Calculations on rhombohedral ThZr6Ni7In3PbBi3 (No. 146) (temperature: 900, bands: hse06) with Boltzmann transport at a constant relaxation time (r2SCAN's bands fitted to HSE06's, with spin-orbit coupling) yield an intrinsic (undoped) thermoelectric power at 900 K of -174 μV/K. With Boltzmann equation in r2SCAN, with Pt's mass set to 72.6, we obtain for rhombohedral Ca2Pt3O8 (No. 166) (temperature: 300, mass of: Pt, mass: 72.6) a coherence fraction κC/(κP + κC) at 300 K from r2SCAN BTE calculations with one element's mass modified of 1.11 %, a four-phonon contribution to the total scattering rate of heat-carrying phonons at 300 K with one element's mass modified (BTE, r2SCAN) of 3.2 %, a phonon MFP at 50% κL accumulation at 300 K from the r2SCAN BTE with the atomic mass of one element modified of 89.6 nm, a r2SCAN phonon thermal conductivity in the a direction at 300 K from Boltzmann transport theory with one element's mass artificially altered of 34.16 W/m-K, a b-axis lattice thermal conductivity at 300 K (BTE, r2SCAN) with the atomic mass of one element changed of 34.16 W/m-K and a κL along c at 300 K (r2SCAN BTE, mass of one atomic species changed) of 18.84 W/m-K. Calculations on SrSm2Se4 (I-42d) with HSEsol (remark: 4f levels left out) yield a calculated band gap of 2.4 eV. Calculations on orthorhombic perovskite CeMnO3 with r2SCAN yield a magnetization M of 1.0 μ_B/atom.